Computed values

[HSE06 hybrid DFT] potassium disilicate (Pccn, orthorhombic): HSE06 Raman efficiency of the most intense line above 50 cm⁻¹ = 10.0 10⁻⁹ per cm and steradian, HSE06 Raman efficiency summed over all non-longitudinal modes above 50 cm⁻¹ = 54.7 10⁻⁹ per cm and steradian, HSE06 area fraction of the strongest peak in the Raman spectrum = 18 %, frequency of the highest optical mode at Γ calculated with the HSE06 hybrid functional, neglecting LO–TO splitting = 1174 cm-1
[HSE06 hybrid DFT] LaAlF6 (R-3, rhombohedral): HSE06 Raman efficiency of the most intense line above 50 cm⁻¹ = 22.2 10⁻⁹ per cm and steradian, HSE06 Raman efficiency summed over all non-longitudinal modes above 50 cm⁻¹ = 52.3 10⁻⁹ per cm and steradian, HSE06 area fraction of the strongest peak in the Raman spectrum = 42 %, frequency of the highest optical mode at Γ calculated with the HSE06 hybrid functional, neglecting LO–TO splitting = 612 cm-1